We ran ωB97M-V//ωB97X-D3(BJ) on the gas-phase dissociative electron attachment e⁻ + AlMe2I → AlMe2⁻ + I (remark: not checked against measurements) and found that its thermochemical threshold energy at 0 K is 2.85 eV.
When the gas-phase reaction e + C₂F₃I → CF₂CI + F⁺ + 2e (parent molecule: trifluoroiodoethylene) is calculated with PBE0-D3(BJ)//ωB97X-D3(BJ), the thermochemical threshold energy at 0 K is 22.24 eV.
We ran ωB97M-V//ωB97X-D3(BJ) on the gas-phase EI fragmentation B₂H₆ + e⁻ → [BH₃]⁺ + BH₃ + 2e⁻ (remark: not checked against measurements) and found that its thermochemical threshold energy at 0 K is 13.49 eV.
When the gas-phase dissociative ionization e⁻ + CoCp → Co⁺ + Cp + 2 e⁻ is calculated with B2GP-PLYP-D3(BJ)//ωB97X-D3(BJ) (remark: not checked against measurements), the thermochemical threshold energy at 0 K is 10.41 eV.
We ran B2GP-PLYP-D3(BJ)//ωB97X-D3(BJ) on the gas-phase dissociative ionization e⁻ + Ge(OMe)3 → Ge(OMe)2 + OCH3⁺ (rearranged) + 2 e⁻ (remark: not checked against measurements) and found that its thermochemical threshold energy at 0 K is 8.70 eV.
We ran r2SCAN-D4//ωB97X-D3(BJ) on the gas-phase dissociative ionization e⁻ + SiF3(OtBu) → SiF3⁺ + OtBu + 2 e⁻ (remark: not checked against measurements) and found that its thermochemical threshold energy at 0 K is 14.44 eV.
When the gas-phase ion-pair formation e⁻ + GeH2Me → GeHMe⁺ + H⁻ + e⁻ is calculated with CCSD(T)//ωB97X-D3(BJ) (remark: not checked against measurements), the thermochemical threshold energy at 0 K is 10.12 eV.
We ran CCSD(T)//ωB97X-D3(BJ) on the electron-attachment-induced cleavage of vapor-phase ReOF₃ into neutral ReF₃ and the atomic oxygen anion (remark: not checked against measurements) and found that its thermochemical threshold energy at 0 K is 4.81 eV.
We ran PBE0-D3(BJ)//ωB97X-D3(BJ) on the gas-phase dissociative ionization e⁻ + AsH2(tBu) → AsH2 + tBu⁺ + 2 e⁻ (remark: not checked against measurements) and found that its thermochemical threshold energy at 0 K is 9.02 eV.
When the gas-phase dissociative ionization e⁻ + RhCp(SMe2) → Rh(SMe2)⁺ + Cp + 2 e⁻ is calculated with PBE0-D3(BJ)//ωB97X-D3(BJ) (remark: not checked against measurements; a ground state's spin is unsure), the thermochemical threshold energy at 0 K is 9.27 eV.
We ran r2SCAN-D4//ωB97X-D3(BJ) on the gas-phase reaction e + SbH₂Br → SbH₂ + Br⁺ + 2e (remark: not checked against measurements) and found that its thermochemical threshold energy at 0 K is 14.52 eV.
When the gas-phase dissociative electron attachment e⁻ + Al(MeCp)Me2 → AlMe2 + MeCp⁻ is calculated with ωB97M-V//ωB97X-D3(BJ) (remark: not checked against measurements), the thermochemical threshold energy at 0 K is 1.87 eV.
When the gas-phase dissociative ionization e⁻ + GaH3(SMe2) → GaH3⁺ (as loosely held pieces) + Me2S + 2 e⁻ is calculated with r2SCAN-D4//ωB97X-D3(BJ) (remark: not checked against measurements), the thermochemical threshold energy at 0 K is 10.99 eV.
When the gas-phase dissociative ionization e⁻ + Si(OMe)2 → Si(OMe)⁺ + OCH3 + 2 e⁻ is calculated with B2GP-PLYP-D3(BJ)//ωB97X-D3(BJ) (remark: not checked against measurements), the thermochemical threshold energy at 0 K is 10.92 eV.
We ran ωB97M-V//ωB97X-D3(BJ) on the gas-phase dissociative ionization e⁻ + FeI(CO)3 → Fe(CO)3⁺ + I + 2 e⁻ (remark: not checked against measurements; far from the other functionals; a ground state's spin is unsure) and found that its thermochemical threshold energy at 0 K is 9.12 eV.
When the gas-phase dissociative electron attachment e⁻ + Co(CO)(NO)(NCMe) → Co(CO)(NCMe)⁻ + NO (NCMe: acetonitrile) is calculated with ωB97M-V//ωB97X-D3(BJ) (remark: not checked against measurements; spin-contaminated; a ground state's spin is unsure), the thermochemical threshold energy at 0 K is 1.14 eV.
When the gas-phase ion-pair formation e⁻ + SiCl2Br → SiCl2⁺ + Br⁻ + e⁻ is calculated with B2GP-PLYP-D3(BJ)//ωB97X-D3(BJ) (remark: not checked against measurements), the thermochemical threshold energy at 0 K is 8.43 eV.
When the electron-attachment-induced cleavage of vapor-phase WF₂Cl₂ into neutral WF₂Cl and the atomic chlorine anion is calculated with r2SCAN-D4//ωB97X-D3(BJ) (remark: not checked against measurements), the thermochemical threshold energy at 0 K is 0.30 eV.
We ran r2SCAN-D4//ωB97X-D3(BJ) on the gas-phase ion-pair formation e⁻ + Ru(tBu-dad) → Ru⁺ + tBu-dad⁻ + e⁻ (tBu-dad: 1,4-di-tert-butyl-1,4-diazabutadiene) (remark: not checked against measurements; a ground state's spin is unsure; an atom's spin-orbit lowering may be too small) and found that its thermochemical threshold energy at 0 K is 9.85 eV.
When the gas-phase dissociative electron attachment e⁻ + ZnCp2 → ZnCp⁻ + Cp is calculated with ωB97M-V//ωB97X-D3(BJ) (remark: not checked against measurements), the thermochemical threshold energy at 0 K is 0.68 eV.
We ran r2SCAN-D4//ωB97X-D3(BJ) on the gas-phase dissociative electron attachment e⁻ + SeCl(SMe) → Se(SMe)⁻ + Cl (remark: not checked against measurements) and found that its thermochemical threshold energy at 0 K is 0.68 eV.
When I⁻ formation from gaseous RuI₂(CO)₃ by electron-induced ion-pair dissociation, leaving RuI(CO)₃⁺ is calculated with r2SCAN-D4//ωB97X-D3(BJ) (remark: not checked against measurements), the thermochemical threshold energy at 0 K is 6.80 eV.
We ran ωB97M-V//ωB97X-D3(BJ) on the gas-phase dissociative ionization e⁻ + Ti(NEt2) → Ti⁺ + NEt2 + 2 e⁻ (remark: not checked against measurements; unsure, as CCSD(T) disagrees; a ground state's spin is unsure) and found that its thermochemical threshold energy at 0 K is 9.26 eV.
When the gas-phase ion-pair formation e⁻ + ZnH(NEt2) → ZnH⁻ + NEt2⁺ (rearranged) + e⁻ is calculated with B2GP-PLYP-D3(BJ)//ωB97X-D3(BJ) (remark: not checked against measurements), the thermochemical threshold energy at 0 K is 7.45 eV.